dielectric-dependent r2SCAN hybrid on r2SCAN geometries gives Rh_Si at the 90° Shockley partial in silicon (Si) (Fd3̄m) (Burgers vector 1/6⟨112⟩, line along ⟨110⟩, glide plane (111), core structure: glide set, with the double-period reconstruction, one defect per 15.4 Å of line) (remark: the same calculation in r2SCAN missed its lab check) a binding energy to the dislocation (positive = attractive) for a mid-gap Fermi level, charge state -1 at the core and +1 in the bulk of 0.94 eV.